DFT results

1. Sr2SeH2 (space group I4/mmm): PBEsol GH 24.17 GPa, polycrystalline Young's modulus (Hill) 61.31 GPa, elastic constant C11 103.9 GPa, elastic constant C12 12.61 GPa, elastic constant C13 22.34 GPa
2. PdMgSn (space group F-43m): PET-OMAD-S (machine-learned potential) GH 22.72 GPa, polycrystalline Young's modulus (Hill) 62.37 GPa, elastic constant C11 110.7 GPa, elastic constant C12 66.78 GPa, elastic constant C44 23.25 GPa, Voigt-Reuss-Hill Poisson ratio ν_VRH 0.372